- Cu2InAlSe4 [P-3m1], (11-20) surface plane, thickness t = 5.9 Å: DFT-LDA (remark: doubtful: it includes the strain energy of another functional's geometry) γ_surf 0.40 J m-2
- orthorhombic MgSiN2, (100) surface plane, thickness t = 10.6 Å: PET-MAD-S 1.6 (machine-learned potential) γ_surf 2.05 J m-2
- tetragonal MoSi2, (001) surface plane, thickness t = 3.9 Å: GGA-PBEsol γ_surf 2.58 J m-2
- BiAs [R3m], (11-20) surface, 16.7 Å film: GGA-PBEsol (remark: doubtful: this method may have relaxed the cell to another structure than the given one) γ_surf 0.54 J m-2
- beta-Si3N4 [P63/m], (0001) surface, 4.4 Å film: PW91 (remark: doubtful: it includes the strain energy of another functional's geometry) γ_surf 2.86 J m-2 [lab value: Si3N4 (phase not stated): mean surface energy 1.8 J/m² (powder, clean, not oxidised)]
- ilmenite-type NiTiO3, (0001) surface plane, thickness t = 9.2 Å: MACE-MPA-0 (machine-learned potential) γ_surf 1.27 J m-2
- monoclinic NiP2, (001) surface plane, thickness t = 14.5 Å: GGA-PBE (remark: doubtful: it includes the strain energy of another functional's geometry) γ_surf 1.60 J m-2
- α-Ta, (110) surface plane, thickness t = 16.4 Å: PW91 (remark: doubtful: it includes the strain energy of another functional's geometry) γ_surf 2.27 J m-2 [lab value: Ta (bcc, Im-3m): mean surface energy 2.9 J/m² (best value, extrapolated to 0 K)]
- BaSrCl4 [P4/mmm], (101) surface plane, thickness t = 16.3 Å: GGA-PBEsol γ_surf 0.19 J m-2
- PtPdSi2 [P21/m], (010) surface plane, thickness t = 3.6 Å: vdW-DF-cx (remark: doubtful: it includes the strain energy of another functional's geometry) γ_surf 1.65 J m-2
- In2Ga2AlP5 [Imm2], (010) surface plane, thickness t = 7.9 Å: DFT-LDA (remark: doubtful: it includes the strain energy of another functional's geometry) γ_surf 0.89 J m-2
- AgCuAl [P3m1], (11-20) surface plane, thickness t = 5.6 Å: revPBE+D3(BJ) (remark: doubtful: it includes the strain energy of another functional's geometry) γ_surf 1.99 J m-2
- In2AlSb3 [P3m1], (11-20) surface, 4.5 Å film: GGA-PBEsol γ_surf 0.41 J m-2
- In2AlP3 [P3m1], (11-20) surface plane, thickness t = 4.1 Å: PBEsol+D3 (remark: doubtful: it includes the strain energy of another functional's geometry) γ_surf 0.76 J m-2
- CuBiOTe [P4/nmm], (100) surface, 6.0 Å film: GGA-PBEsol γ_surf 0.49 J m-2
- PdIn [Pm-3m], (110) surface, 13.8 Å film: optB86b-vdW (remark: doubtful: it includes the strain energy of another functional's geometry) γ_surf 0.98 J m-2